free-standing TiO2 in the rutile structure (P42/mnm, (110) slab, thickness = 6 cation layers), 2×1 cell, bare, 2 In and 1 V_O per 38 Å² cell with In substituted for Ti, dopants in the outermost cation layer | one-shot HSE06 on r²SCAN+rVV10 orbitals and geometries (remark: the same calculation in r2SCAN+rVV10 missed its lab check) | E_seg(In) vs. slab center, negative means segregation is favored -0.346 eV per In
Pca2_1 ZrO2 (100) slab in vacuum (6 cation layers), In-doped in the outermost cation plane, 2 Zr replaced and 1 O removed per 1×2 cell of 51 Å², no adsorbates, polar axis c | r²SCAN on r²SCAN+rVV10 geometries (remark: the same calculation in r2SCAN+rVV10 missed its lab check; the doped film is only metastable; the doped film is only metastable with the dopants in the middle; includes a rearrangement of a face with the dopants in the middle) | E_seg(In) vs. slab center, negative means segregation is favored -0.541 eV per In